When orthorhombic HOF in P2_12_12_1, no. 19 is calculated with rVV10 (remark: without LO-TO splitting), the highest Γ-point phonon frequency is 3238 cm⁻¹.

When cubic VCr2 in Fd-3m, no. 227 is calculated with DFT-LDA, the lowest ω_opt(Γ) (< 0 if imaginary) is 207.3 cm⁻¹.

When rhombohedral Sb3Te2 in R-3m, no. 166 is calculated with PET-OMAD-S (machine-learned potential) (remark: doubtful: it relaxed to a cell whose proportions differ from the given one's by over 8%), the c44 is 12.06 GPa, the isotropic Poisson ratio (VRH) is 0.369, the polycrystalline P-wave velocity is 2.980 km s⁻¹, the polycrystalline transverse sound velocity is 1.359 km s⁻¹ and the θD^el is 146.3 K.

When rhombohedral Ba2La4SO7 in R3m, no. 160 is calculated with r²SCAN+D4 (remark: doubtful: it includes the strain energy of another functional's geometry), the energy relative to the composition-weighted average of BaLa2O4 and BaLa2S4 in their Fd-3m forms is 22.48 meV atom⁻¹.

When monoclinic La6N4TeS in C2/m, no. 12 is calculated with MACE-MPA-0 (machine-learned potential), the lowest ω_opt(Γ) (< 0 if imaginary) is 58.18 cm⁻¹.

When cubic Ba2LaTaO6 in Fm-3m, no. 225 is calculated with PET-OMat-S (machine-learned potential), the lowest ω_opt(Γ) (< 0 if imaginary) is -126.5 cm⁻¹.

We ran DFT-LDA on tetragonal Rb2ZnCl2Br2 in I4/mmm, no. 139 and found that its lowest ω_opt(Γ) (< 0 if imaginary) is 53.56 cm⁻¹.

We ran r2SCAN meta-GGA on tetragonal CaMg2Pd2 in I4/mmm, no. 139 and found that its density of states within about 0.4 eV of the Fermi energy is 0.355 states/eV per atom and its frequency of the highest optical mode at Γ in the computed cell is 326.8 cm⁻¹.

We ran HSE06+D3 on tetragonal LaSeBr in P4/nmm, no. 129 and found that its crystal density is 6.097 g cm⁻³, its nearest-neighbor distance averaged over all atoms is 3.011 Å, its cell length a is 4.506 Å, its c-axis lattice parameter is 7.987 Å and its average distance from the La site to its 6 nearest neighbors is 3.118 Å.

When tetragonal Nb5Fe in P4/mmm, no. 123 (-0.8% biaxial strain in the (001) plane) is calculated with DFT (PBEsol), the net magnetic moment μ is 0.07 Bohr magnetons per atom.

We ran DFT (PBEsol) on orthorhombic K2PtS2 in Cmc2_1, no. 36 and found that its mean high-frequency relative permittivity is 5.413 and its orientationally averaged refractive index in the long-wavelength limit is 2.327.

When tetragonal CsIn2ClBr2 in I4/mmm, no. 139 is calculated with r2SCAN meta-GGA, the harmonic mean of the directional hole effective masses is 0.544 m₀.

When orthorhombic TaMoAsP in Imm2, no. 44 is calculated with HSE06 hybrid DFT, the density of states within about 0.2 eV of the Fermi energy is 0.282 states/eV per atom and the average Fermi velocity is 6.027 10⁵ m/s.

When orthorhombic YAgHfS4 in Imma, no. 74 is calculated with r2SCAN meta-GGA, the cell length a is 7.558 Å, the b is 7.888 Å, the c-axis lattice parameter is 11.01 Å, the crystal density is 5.098 g cm⁻³ and the nearest-neighbor distance averaged over all atoms is 2.568 Å.

We ran HSE06 hybrid DFT on SrMgGa4 in P6/mmm and found that its formation energy per atom is -0.34 eV atom⁻¹.

When CaNi2B2 in C2/c is calculated with MACE-MPA-0 (machine-learned potential), the incompressibility is 117 GPa.